1. tetragonal UFeAs2 (P4/nmm), +2% uniaxial strain along [100]: DFT (PBEsol) (remark: doubtful) magnetic moment 0.1 μ_B/atom
2. trigonal Mn2Fe3Zn4 (P-3m1), at 12 GPa: vdW-DF-cx magnetic moment 1.3 μ_B/atom
3. trigonal RbCrTeO6 (P312), at 5 GPa: mBJ magnetic moment 0.1 μ_B/atom
4. Mn3WO6 (R-3): Hartree-Fock (remark: not the ground state) magnetic moment 1.5 μ_B/atom
5. Ni3Ag2Cu2 (C2/m): DFT (LDA) magnetic moment 0.2 μ_B/atom
6. monoclinic Co2Pd3Pt4 (C2/m): DFT (r2SCAN) magnetic moment 0.7 μ_B/atom
7. trigonal V3FeAl2C2 (P3m1), +2% biaxial strain in the (0001) plane, other dimensions held: DFT (PBEsol) magnetic moment 0.2 μ_B/atom
8. cubic Co4Mn3Fe (Im-3m): DFT (r2SCAN) magnetic moment 2.1 μ_B/atom